Computed values

ScNb₃Mn₄Be₄ [Pmm2, #25] was studied in r2SCAN, where its magnetic moment equals 0.00 μB/atom.